Simulation summary

formula  system  theory  remark  result
gaseous CH2=CF  name: 1-fluorovinyl radical  ωB97X-D3(BJ)  -  ZPE correction 0.846 eV; smallest harmonic wavenumber 459 cm⁻¹; highest normal-mode frequency (harmonic) 3280 cm⁻¹
Ga + As system (two neutral atoms in free space)  lowest-energy state found, separate α and β spatial orbitals  scalar-relativistic r²SCAN  -  ⟨S^2⟩ at 2 Å separation 2.01; ⟨S^2⟩ at 2.2 Å separation 2.01
monoclinic hafnia  substitutional vanadium on the hafnium site, net spin moment: 1 μB for charge +2, 0 μB for charge +1  DFT (r2SCAN)  the same atoms are lower as another defect; one charge would lose its carrier to a band; such values missed their lab check  1D effective phonon energy ħΩ, charge +2, +2/+1 CCD 22 meV; E(q = +1, R$_{eq}$ of q = +2) − E(q = +1, R$_{eq}$ of q = +1) 1.02 eV; Huang–Rhys factor in charge state +1, starting from the geometry of charge state +2 32; 1D effective phonon energy ħΩ, charge +1, +2/+1 CCD 26 meV; emission linewidth at 0 K for electron capture by the +2 charge state 0.49 eV
thermal ALD of Al3Ti on Al-terminated Al3Ti(110) from TiCl4, then AlCl3, then H2  doses: 10 Pa for 2 s then 100 Pa for 10 s then 100 Pa for 10 s, with 5 s purges  a mean-field microkinetic model on rev-vdW-DF2 (worse than guessing on published processes)  this model missed its lab check; saturation is unsure, as dense layers rebuild the surface; no growth of Al3Ti; that may be false, as this functional puts deposition too far uphill  net growth per cycle of aluminum at a deposition temperature of 100 °C 0.00 atoms/nm²; net growth per cycle of titanium at a deposition temperature of 100 °C 0.00 atoms/nm²
P42/nmc tetragonal ZrO$_2$ containing 6.25% germanium on the metal sites  in-plane lattice fixed to the polar phase's (111) plane at +2% biaxial strain, most stable orientation of this phase, one Zr$_{30}$Ge$_2$O$_{64}$ special quasirandom structure  HSE06 on r²SCAN+rVV10 geometries  not checked against measurements; the tetragonal cell is distorted, and is tetragonal only on average  calculated VBM–CBM gap (counting any defect levels) 5.79 eV
antiparallel SnSe$_2$ homobilayer switching from AbC AcB to AbC BaC stacking by interlayer sliding  out-of-plane pressure of 2 GPa, stacking labeled bottom to top, anions in uppercase  optB86b-vdW  not checked against measurements  lattice const. (fixed to the 1L value) 3.831 Å; change in the electrostatic potential step (top vacuum minus bottom vacuum) -87.7 mV; switchable 2D polarisation (half the magnitude of the change in vertical dipole per unit area) 0.388 pC/m; single-layer 2D elastic constant C$_{11}$ 62.9 N/m; single-layer 2D elastic constant C$_{12}$ 15.0 N/m
wz-AlN:Mg,Ta with 16.7% Mg and 8.33% Ta as percentages of all cation sites  (0001) film, -3% biaxial strain, one Al$_{36}$Mg$_8$Ta$_4$N$_{48}$ SQS  r²SCAN+rVV10  -  crystal volume per cation-sublattice site 21.15 Å3; lattice parameter ratio c/a 1.664; average internal parameter u 0.3746; average in-plane normal stress, (σ$_1$ + σ$_2$)/2, tension positive -13.0 GPa
W segregant at the O-terminated Mo(110)/SiO$_2$(0001) coincidence interface (SiO$_2$ as α-quartz)  1.19 nm² of interface per solute atom, surface cell ratio 17:6, relative rotation 4.7°, residual SiO$_2$ strain -0.9% / -4.3%  RPBE  not checked against measurements; an idealized interface, with no sites tried inside the SiO2; the partner has distorted  ΔE$_{seg}$ for the most stable segregation site, bulk Mo substitutional reference (negative = attractive) -0.01 eV